First-principles data

At the GGA-PBEsol level, ordered Zr0.5Ti0.5Si (space group P2_1/m) ((100) biaxial strain, ε = -3%) shows a longest Si–X distance (X = first-shell neighbor) of 2.884 angstrom and a strain perpendicular to the (100) plane of 1.664 %.

According to r²SCAN, ordered Sn0.1Si0.4Ge0.5 (space group Imm2) ((001) biaxial strain, ε = +2%) has a longest Si–X distance (X = first-shell neighbor) of 2.450 angstrom and a strain perpendicular to the (001) plane of -1.452 %.